compound	symmetry	case	functional	remark	result
β-Si3N4(0001) with 6.0 NH2/nm² and 6.0 NH/nm²	-	loss peak (mostly the N-H stretch of hydrogen-bonded NH bonded to two Si; the lower in wavenumber of 2 such) in the infrared difference spectrum (after less before, reacting groups only, field normal to the surface, 20 cm-1 line width) of the step N-H* + N-Hf(NH2)3* → (N)2Hf(NH2)2* + NH3 (earlier: HfCl4 binds at N-H and loses Cl as HCl, then NH3 replaces the grafted group's Cl with NH2, releasing HCl (three times)), simulation cell of 1.5 nm²	r²SCAN+rVV10	such values missed their lab check in r2SCAN+rVV10; the product may have lower forms	harmonic normal-mode frequency 3126 cm^-1
a single Na adatom on bare AlN(10-10)	-	-	GGA-PBEsol	the same calculation in r2SCAN+rVV10 missed its lab check on barriers	surface migration energy by the hopping mechanism, easiest direction 0.063 eV; hopping diffusion barrier along the second easiest direction 0.724 eV
h-boron nitride	-	boron on the nitrogen site neighboring carbon incorporated on the nitrogen sublattice, at the measured lattice, charge 0, spin 1/2, about C1 symmetry, nucleus: B with 1 N at 1.38 Å, 1 C at 1.50 Å and 1 B at 1.59 Å, 1.59 Å from the atom with the most spin	DD-PBE0 on HSE06 geometries	-	isotropic hyperfine parameter a for ¹¹B 18.5 MHz; dipolar hyperfine coupling T of ¹¹B (A∥ = a_iso + 2T) 10.8 MHz; ¹¹B nuclear quadrupole coupling eQV_zz/h -3.31 MHz; spin density integrated over the atom's Voronoi cell 0.119 electrons
Hf(NMe2)4 adsorbed on Ge(100)-(2×1), with one SH and one H on each dimer, and every SH on the same side of the row	-	coverage 0.78 per nm², intact	RPBE-D3//r²SCAN+rVV10	not checked against measurements; at best metastable, as a reacted form is lower in r2SCAN+rVV10	electronic adsorption energy ΔE_ads, exothermic negative -0.69 eV
gas-phase dissociation Y(vinyl)3 → Y(vinyl)2 + C2H3	-	-	r²SCAN-D4//ωB97X-D3(BJ)	not checked against measurements	dissociation energy at 0 K 3.29 eV
thermal ALD of Cu on Cu(111) using Cu(hfac)(cod) followed by Zn(C2H5)2	-	doses: 10 Pa for 2 s then 100 Pa for 10 s, with 5 s purges, cod: 1,5-cyclooctadiene, hfac: hexafluoroacetylacetonate	a mean-field microkinetic model on RPBE//rev-vdW-DF2 (worse than guessing on published processes)	this model missed its lab check; the precursor already loosens a ligand as it lands; the model has no sink for the precursor's carbon, so any that stays limits growth; no growth of Cu; that may be false, as this functional puts deposition too far uphill	net growth per cycle (GPC) of Cu at 100 °C 0.00 atoms/nm²; net growth per cycle (GPC) of Cu at 200 °C 0.00 atoms/nm²; net growth per cycle (GPC) of Cu at 300 °C 0.00 atoms/nm²; net growth per cycle (GPC) of Cu at 400 °C 0.00 atoms/nm²
H interstitial at the SiO2/Si0.5Ge0.5(001) interface (Si0.5Ge0.5 strained to Si)	-	1.1 Å into the amorphous SiO2 from interface 2, bonded to 2 Si at charge +1, bonded to 1 Si at charge -1, Fermi level at the VBM of Si0.5Ge0.5, against H2 molecules	r²SCAN	one site in one model; its depth differs with its charge; not checked against measurements	defect formation energy E_f for q = +1 1.14 eV
XeF2 adsorbed on bare bixbyite In2O3(111)	-	coverage 0.56 per nm², intact	r²SCAN+rVV10	at best metastable, as a reacted form is lower in r2SCAN+rVV10	deformation energy of the surface 0.06 eV; distortion energy of the adsorbate, E_dist,ads 0.10 eV; adsorbate-surface interaction energy E_int at the adsorbed geometry -1.05 eV; non-local van der Waals contribution to the adsorption energy -0.21 eV; change in zero-point energy upon adsorption 0.01 eV; highest normal-mode wavenumber of the adsorbate in the harmonic approximation 542 cm^-1
clean rutile TiO2(110)	-	N atom (in NH2; bonded to 2 H, and to Ti of the surface; accepting an H bond from O) of the adsorbed product of the step NH3 → NH2* + H* (NH3 dissociates at a bond to H), at a coverage of 0.87/nm²	PBEsol ΔSCF on r²SCAN+rVV10 geometries	not checked against measurements; the product may have lower forms	EB(N 1s) − EB(N 1s of N bonded to 3 H in gas-phase NH3) -1.98 eV
hydroxylated hexagonal La2O3(0001), with 10.0 OH per nm²	-	band of the bend of OH bonded to three La (the 4th highest in wavenumber of 4 such; one mode per cell) at the reacting site before the step O-H* + HfCl4 → O-HfCl3* + HCl, 1.2 nm² cell	GGA-PBEsol	not checked against measurements; one of several forms of this termination	IR intensity per cell with the field normal to the surface 0.4 km/mol
a-InGaZnO (In:Ga:Zn = 2:1:1)	-	Ga atom (with a share of the trapped electrons; neighbours O at 1.85, 1.90 and 1.94 Å; nearest metal In at 2.61 Å; 1.68 Å from the defect) at an O vacancy (charge 0; the missing O was bonded to 1 In and 2 Ga; nearest metals In at 1.6 Å, Ga at 1.7 Å, Ga at 2.2 Å, Zn at 3.4 Å and Zn at 3.5 Å)	r²SCAN	such values missed their lab check; a learned potential made the glass	quadrupole interaction constant C_Q of the ⁷¹Ga nucleus -20.6 MHz; quadrupole asymmetry parameter η 0.61
Si(100)-(2×1):H (one H per dimer atom)	-	reaction Si-H* + Zr(NMe2)4 → Si-NMe2* + ZrH(NMe2)3 (ligand's swap with surface hydrogen), simulation cell of area 1.18 nm²	HSE06-D3(BJ)//r²SCAN+rVV10 with a ωB97M-V cluster correction	not checked against measurements	activation energy from the adsorbed state 0.66 eV; energy of the activated complex with the isolated reactants taken as zero -0.11 eV; reverse barrier from the adsorbed products 0.78 eV; overall energy barrier including desorption (largest rise from any state to a subsequent one) 1.20 eV
monoclinic hafnium(IV) oxide	-	aluminum incorporated on the hafnium sublattice neighboring a missing oxygen atom, 3-coordinate O site, mean O–Hf bond length 2.08 Å, spin-only moments 1 μB (charge +2) and 0 μB (charge +1), charge +1 in a higher-lying local minimum	DD-r²SCAN + one-dimensional multiphonon theory with HSE06 coupling	the host also self-traps holes; from an extrapolated curve; such values missed their lab check badly, and real capture can be far faster	σp (direct multiphonon, 300 K, q = +1) 2.2e-17 cm²
IGZO	R3m, no. 160	boron incorporated on the oxygen sublattice, ordered model, (3 Ga + 1 Zn)-coordinated O site, charge +3, B relaxed off the site, like an interstitial beside a vacancy, no free-carrier scattering, 1e20 defects/cm³, 300 K, relaxation-time approximation	r²SCAN + T-matrix and Boltzmann transport	this method missed its lab check on dopants that give free carriers; the defect's scattering is probably a little low; the real, disordered material conducts heat much less well; its structure depends on the supercell's size	ν at 50% cumulative κL 1.2 THz; phonon mean free path (MFP) at which cumulative κ reaches 50% of the total 360 nm
acid-promoted Si-C bond cleavage of SiF3-CH2Cl by H3O⁺ in aqueous solution, a cluster model for as-deposited and plasma-treated low-k dielectrics	-	plus 3 explicit H2O, etchant conc. 1 M, proceeding associatively	ωB97M-V/C-PCM//B3LYP-D4	this method missed its lab check; probably too high, as the hydronium must stay beside the bond	maximum Gibbs energy rise from the reactants or any minimum to a later transition state at 25 °C 194.4 kJ/mol; log10(k_Eyring/s⁻¹) per bond at 25 °C with 1 mol/L etchant -21.3
EtSH adsorbed on GaN(10-10), with one F on each top Ga and one H on each top N	-	molecularly adsorbed at 1.01 per nm²	ωB97M-V//r²SCAN+rVV10	not checked against measurements	electronic adsorption energy ΔE_ads, exothermic negative -0.75 eV